When RuO4 adsorbed on a full inhibitor layer of trichloro(propyl)silane (bound by Si(nPr)Cl3 → SiC3H7Cl* + 2 Cl*; 1.3 per nm²), less one molecule per cell, on bare Ru(0001) (1.57 nm² cell) is calculated with r2SCAN+rVV10 (remark: not checked against measurements), the energy change on adsorption of the intact molecule (negative if bound) is -4.78 eV.
When methoxo(methyl)bis(methylcyclopentadienyl)hafnium adsorbed on a full inhibitor layer of (dimethylamino)trimethylsilane (bound by SiMe3(NMe2) → SiC5H14N* + ½ H2; 2.0 per nm²), less one molecule per cell, on clean W(110) (1.48 nm² cell) is calculated with optB88-vdW//r2SCAN+rVV10 (remark: not checked against measurements), the energy change on adsorption of the intact molecule (negative if bound) is -1.62 eV.
When tricarbonyl(trimethylenemethane)ruthenium adsorbed on a full inhibitor layer of 1-octanethiol (bound by OctSH → C8H17S* + ½ H2; 6.1 per nm²) on bare Cu(111) (1.48 nm² cell) is calculated with optB88-vdW//r2SCAN+rVV10 (remark: not checked against measurements), the energy change on adsorption of the intact molecule (negative if bound) is -0.45 eV.
When butanethiol adsorbed on methylated amorphous SiO2 (a model of SiOCH), with 2.8 Si-CH3 and 1.4 OH per nm² (1.45 nm² cell) is calculated with rev-vdW-DF2//r2SCAN+rVV10 (remark: not checked against measurements; one patch of a glass that a learned potential made; the slab may have a lower form), the energy change on adsorption of the intact molecule (negative if bound) is -0.75 eV.
When (cyclopentadienyl)tris(dimethylamido)hafnium adsorbed on a full inhibitor layer of methanesulfonic acid (bound by MeSO3H + OH* → CH3SO3* + H2O; 4.2 per nm²) on non-crystalline HfO2 with 6.7 surface OH groups per square nanometer (1.19 nm² cell) is calculated with HSE06-D3(BJ)//r2SCAN+rVV10 (remark: not checked against measurements; one patch of a glass that a learned potential made), the energy change on adsorption of the intact molecule (negative if bound) is -0.87 eV.
We ran rev-vdW-DF2//r2SCAN+rVV10 on p-toluidine adsorbed on a-Si3N4 surface bearing 4.3 NH2 groups and 4.3 NH groups per nm² (1.16 nm² cell) (remark: not checked against measurements; one patch of a glass that a learned potential made; the slab has a lower form) and found that its energy change on adsorption of the intact molecule (negative if bound) is -0.83 eV.
When Mo(CO)6 adsorbed on a full inhibitor layer of acetylacetone (enol) (bound by Hacac + OH* → C5H7O2* + H2O; 3.6 per nm²), less one molecule per cell, on non-crystalline Al2O3 with 7.2 surface OH groups per square nanometer (1.11 nm² cell) is calculated with optB88-vdW//r2SCAN+rVV10 (remark: not checked against measurements; one patch of a glass that a learned potential made; the slab has a lower form), the energy change on adsorption of the intact molecule (negative if bound) is -0.65 eV.
We ran rev-vdW-DF2//r2SCAN+rVV10 on bis(ethylcyclopentadienyl)ruthenium adsorbed on a full inhibitor layer of aniline (bound by aniline → C6H6N* + ½ H2; 3.4 per nm²), less one molecule per cell, on bare WC(0001), ending in W (0.88 nm² cell) (remark: not checked against measurements; crowded by its periodic images) and found that its energy change on adsorption of the intact molecule (negative if bound) is -1.21 eV.
When MoO2Br2 adsorbed on a full inhibitor layer of bis(dimethylamino)dimethylsilane (bound by SiMe2(NMe2)2 → SiC4H12N* + C2H6N*; 1.1 per nm²) on TiN (100), bare (1.78 nm² cell) is calculated with r2SCAN+rVV10 (remark: not checked against measurements), the energy change on adsorption of the intact molecule (negative if bound) is -4.10 eV.
When TaCl5 adsorbed on a full inhibitor layer of (dimethylamino)trimethylsilane (bound by SiMe3(NMe2) → SiC5H14N* + ½ H2; 2.0 per nm²), less one molecule per cell, on clean Mo(110) (1.54 nm² cell) is calculated with rev-vdW-DF2//r2SCAN+rVV10 (remark: not checked against measurements), the energy change on adsorption of the intact molecule (negative if bound) is -4.48 eV.
When MoO2Cl2 adsorbed on a full inhibitor layer of ethanol (bound by EtOH + OH* → C2H5O* + H2O; 3.4 per nm²), less one molecule per cell, on amorphous WO3 with 4.1 OH per nm² (a model of tungsten's native oxide) (1.46 nm² cell) is calculated with rev-vdW-DF2//r2SCAN+rVV10 (remark: not checked against measurements; one patch of a glass that a learned potential made), the energy change on adsorption of the intact molecule (negative if bound) is -0.56 eV.